Simulation summary

formula & symmetry & functional & result \\
\hline
KCuSeBr$_{6}$ & C2 & r²SCAN+rVV10 & electron effective mass along b 1.6 m₀; electron effective mass along [10$\bar{1}$] 2.1 m₀; conduction-band effective mass at 4° from [101] 5.5 m₀ \\
K$_{2}$HgZn$_{2}$Se$_{4}$ & C2/m & r²SCAN+rVV10 & electron effective mass along b 0.48 m₀; electron m* (∥ c) 0.72 m₀; effective electron mass along a* 11 m₀ \\
AlSeI & Pca2$_{1}$ & r²SCAN+rVV10 & electron m* (∥ c) 0.43 m₀; electron mass parallel to the a-axis 2.5 m₀; electron effective mass along b 3.3 m₀ \\
MgGaAlO$_{4}$ & P4$_{1}$22 & r²SCAN & m$_{n}$* parallel to the (001) plane 0.36 m₀; electron m* (∥ c) 0.37 m₀ \\
Bi$_{2}$MoO$_{6}$ & Cmce & r²SCAN & electron mass parallel to the a-axis 0.22 m₀; electron m* (∥ c) 0.31 m₀; electron effective mass along b 15 m₀ \\
Sr$_{2}$UAmO$_{6}$ & P2$_{1}$/c & r²SCAN+U & electron effective mass along b 4.4 m₀; electron effective mass at 11° from the normal to the bc plane 5.6 m₀; electron effective mass at 11° from the c axis 9.7 m₀ \\
TbPaMoO$_{6}$ & P4$_{2}$nm & r²SCAN & m$_{n}$* parallel to the (001) plane 14 m₀; electron m* (∥ c) 8.1 m₀ \\
Na$_{4}$ThMo$_{4}$O$_{16}$ & I4$_{1}$/a & r²SCAN & m$_{n}$* parallel to the (001) plane 3.4 m₀; electron m* (∥ c) 6.8 m₀ \\